* Mn2Sr2O5 (Pbam): r²SCAN+U density 5.35 g/cm³, energy above competing phases -20 meV/atom
* ZnSmPO (R-3m): hybrid DFT (HSE06) (remark: 4f levels left out) theoretical band gap 2.03 eV
* Pt4CaSi2(211) (P42/mnm): DFT (r2SCAN) work function 4.37 eV
* 1T-zirconium disulphide: rev-vdW-DF2 energy of formation -1.64 eV/atom; vs measured: formation enthalpy = -1.956 eV/atom (298 K)